{"compound": "Ca4LaSe5", "system": "film with its surfaces parallel to the (001) planes, about 15 Å thick ({100} on the underlying cubic axes), with Zn for the outermost Ca", "method": "HSE06", "remark": "doubtful", "work function [eV]": 5.13}
{"compound": "NiSbO4", "space_group": "I41md", "method": "CHGNet 0.3.0 (machine-learned potential)", "mean atomic volume [Å³ per atom]": 11.1}
{"compound": "trigonal HgAs2 (11-20)", "space_group": "P-3m1, no. 164", "system": "11.1 Å film", "method": "PBEsol", "remark": "doubtful", "work function [eV]": 4.40}
{"compound": "CsPbTlCl6", "space_group": "P312", "system": "(11-20) surface, 14.4 Å film", "method": "PET-OMAD-S (machine-learned potential)", "surface energy σ [J/m2]": 0.09}